crystal; space group; system; method; isotropic surface stress f (tensile positive) [N/m]
Sc2Cu2Zn3; C2/m, #12; (001) facet, Zn termination above Sc; r²SCAN; 1.2
La2Y3Pd2; C2/m, #12; (20-1) facet, La termination above Y; r²SCAN; 0.1
Tc2P3; C2/m, #12; (100) facet, P termination above P and P; r²SCAN; 1.2
CaNb2O4; Pbcm; (110) surface, ending in 2 Nb over 4 O and Ca; r²SCAN; 2.0
fergusonite YNbO4; C2/c, #15; (11-1) facet, O termination above Y; r²SCAN; 1.0
Hg3CdSe4; Pmn21; (110) surface, ending in CdSe over HgSe; r²SCAN+rVV10; 0.3
KYbS2; R-3m; (10-11) surface, ending in half a plane of K over S; r²SCAN; 0.4
B2 CuZn; -; (110) facet, CuZn termination above CuZn; r²SCAN; 2.6
TiVP; Pnma; (210) surface, ending in P over Ti; r²SCAN; 1.9
CaLaSb4; Cmmm, #65; (001) facet, a half-occupied layer of Ca termination above 2 Sb; r²SCAN+rVV10; -0.4
BaMgGe; P4/nmm; (100) surface, ending in half a plane of BaMgGe over BaMgGe; r²SCAN; 0.6
B2 IrAl; Pm-3m; (100) surface, ending in half a plane of Al over Ir; r²SCAN; 3.2
Ba2CaReO6; P-1; (211) surface, ending in O over O and Ba2CaReO2; r²SCAN; 0.2
PrRh2P2; P4/nmm; (101) surface, ending in half a plane of Pr over RhP; r²SCAN; 1.9
hcp Tc; -; (10-10) facet, Tc termination above Tc; r²SCAN; 3.5
La3SbN2; Pmmn, #59; (001) facet, Sb termination above 2 La; r²SCAN; 0.9
Zr(SeO3)2; P21/c, #14; (001) facet, Se (out of SeO) termination above O, O (out of SeO), O, Zr, O, SeO, O, O, SeO and O; r²SCAN; 0.0
Sc2O2S; P63/mmc; (10-10) surface, ending in half a plane of S over ScO; r²SCAN; 1.5
TlSe-type InTe; -; (101) facet, a half-occupied layer of In termination above Te; r²SCAN+rVV10; 0.2
L21 Ni2MnIn; -; (100) facet, a half-occupied layer of Ni termination above MnIn; r²SCAN; 0.6
C12H8Ag2FeN8; C2/c, #15; (010) facet, a half-occupied layer of H termination above 2 C, 2 N, a half-occupied layer of H and 2 C; r²SCAN+rVV10; 0.0
Eu5Pb3; I4/mcm, #140; (100) facet, Eu termination above Pb; r²SCAN; -0.5
Hf3B4; Immm; (001) surface, ending in Hf over B; r²SCAN; 4.7
hexagonal NiSe; -; (0001) facet, a half-occupied layer of Se termination above Ni; r²SCAN; 1.1
Th3P4-type La3Te4; -; (110) facet, a half-occupied layer of Te termination above La; r²SCAN+rVV10; 0.9
Eu2GeB2O8; Pbcn, #60; (110) facet, O (out of GeO2) termination above GeO (out of GeO2) and BO; r²SCAN; 0.9
NaBC6H3F5; P21; (100) surface, ending in HF over F; r²SCAN+rVV10; 0.1
Nb2Ir2InSb; I-42d, #122; (001) facet, a half-occupied layer of Ir termination above Nb2InSb; r²SCAN; 1.5
BaSrMgSbP; Cmc21, #36; (010) facet, Ba termination above P; r²SCAN+rVV10; -0.7
Ca5MgZn2; I4/mcm, #140; (110) facet, a half-occupied layer of Ca2Mg2 termination above 2 Ca; r²SCAN; 0.3
hcp Co; P63/mmc, #194; (10-11) facet, Co termination above Co; r²SCAN; 1.8
C54 TiSi2; Fddd, #70; (001) facet, TiSi2 termination above TiSi2; r²SCAN; 3.1